Simulation summary

When In2Al2AsSb3 (space group R3m) is calculated with r2SCAN, the formation energy per atom is -0.27 eV/atom.

When tetragonal strontium molybdate(VI) is calculated with WC (remark: doubtful: it includes the strain energy of another functional's geometry), the formation energy per atom is -2.65 eV/atom. In the lab, SrMoO4 (I41/a) shows a formation enthalpy of -1561.1 kJ/mol (298 K).

We ran PBEsol on CuSnSb (space group P3m1) and found that its formation energy per atom is 0.05 eV/atom.

We ran r2SCAN on Ba2SrAu (space group Amm2) and found that its formation energy per atom is -0.38 eV/atom.

We ran rSCAN on Y3AgAl5 (space group P-62m) and found that its formation energy per atom is -0.56 eV/atom.

When Cd2Hg3STe4 (space group R3m) is calculated with r2SCAN, the formation energy per atom is -0.36 eV/atom.

When NaAgTe (space group F-43m) is calculated with AM05, the formation energy per atom is -0.41 eV/atom.

When Sr4SSe3 (space group Pmmm) is calculated with r2SCAN+D3(BJ)-ATM, the formation energy per atom is -2.44 eV/atom.

We ran PBEsol on SrOs2O6 (space group P-31m) and found that its formation energy per atom is -1.53 eV/atom.

When Be2Zn3S3Te2 (space group R3m) is calculated with SG4, the formation energy per atom is -0.53 eV/atom.

When Mg2In3 (space group R-3m) is calculated with AM05, the formation energy per atom is -0.07 eV/atom.

We ran HSE06 on MgHgSn2As3P (space group P1) and found that its formation energy per atom is -0.23 eV/atom.

We ran PET-OMat-S (machine-learned potential) on HfPdTe4 (space group P-3m1) and found that its formation energy per atom is -0.55 eV/atom.

We ran HSE06 on Be3ZnSeTe3 (space group Pm) and found that its formation energy per atom is -0.57 eV/atom.

We ran r2SCAN+D3(BJ) on Rh3P3ICl5 (space group P31m) and found that its formation energy per atom is -0.88 eV/atom.

We ran LDA on Ca3STe2 (space group I4/mmm) and found that its formation energy per atom is -1.94 eV/atom.